Cd<sub>4</sub>SSe<sub>3</sub> (No. 31) by r2SCAN+rVV10 → electron mass parallel to the c-axis 0.11 m_0, m<sub>e</sub>* along a 0.12 m_0, m<sub>e</sub>*[010] 0.12 m_0
O<sub>12</sub>Sr<sub>3</sub>Ti<sub>5</sub> (No. 15) by r2SCAN+U → VB1–VB2 splitting in the spin channel of the VBM 0.00 eV
As<sub>2</sub>BaIn<sub>2</sub> (No. 166) by r2SCAN+rVV10 → shortest In–As distance 2.73 Å, shortest Ba–As distance 3.28 Å
AsPSn<sub>2</sub> (No. 166), Sn-119 Mossbauer data by r2SCAN → Sn Mössbauer shift δ (w.r.t. CaSnO<sub>3</sub> or SnO<sub>2</sub>) 2.48 mm/s, nuclear quadrupole splitting of Sn 0.00 mm/s
MoPd3 (I4/mmm) by r2SCAN → ε″ (interband, 3 eV) 23, ε″ (interband, 5 eV) 5.7
half-Heusler BiLiMg by HSE06 → computed smallest direct gap 1.12 eV, computed E<sub>g</sub> (with SOC) 0.48 eV, computed minimum direct band gap with spin-orbit coupling 0.48 eV [observed: band gap 0.4 eV (antifluorite type)]
Ho2Pt (Pnma) by r2SCAN → G-modulus 25.9 GPa, Young's modulus 70.0 GPa, Poisson's ratio ν 0.35, density ρ 12 g cm⁻³, K 78.0 GPa, universal anisotropy index A^U 0.41
BaMoO<sub>4</sub> (No. 141) by HSE06 → computed band gap E<sub>g</sub> 5.4 eV [observed: BaMoO4 (scheelite, I41/a): optical gap 4.5 eV (powder, ball-milled 5 h at 500 rpm, crystallite size 24 nm, UV-Vis absorption)]